compound & symmetry & system & functional & CBM effective mass [m₀] & measured \\
\hline
BiIn2O6Sc & P-6m2 & - & LAK & 0.49 & - \\
BaBiNaS3 & P2_1/m & same cell size and shape as BaAgBiS3 & PBEsol & 0.30 & - \\
ramsdellite-type O2Ti & - & +1.5% [010] uniaxial strain & PBEsol & 2.48 & unstrained O2Ti (anatase, I41/amd): electron mass = 1 m_e (smallest effective mass, slightly oxygen-deficient) \\
F6Na2Te & P-31c & - & PBEsol & 1.84 & - \\